First-principles data

Task: estimate the r2SCAN+rVV10 result for a gain peak (mostly the O-H stretch of hydrogen-bonded OH bonded to Si) in the infrared difference spectrum (after less before, reacting groups only, field normal to the surface, 20 cm-1 line width) of the step O-HfI3* + NH3 → O-HfI2(NH2)* + HI (earlier: HfI4 binds at O-H and loses I as HI) on α-cristobalite SiO₂(101) slab bearing 4.9 single silanols (≡Si-OH) per square nanometer of surface (cell area 1.6 nm²) (remark: such values missed their lab check in r2SCAN+rVV10; the product may have lower forms).
Answer: harmonic frequency ω 3145 cm^-1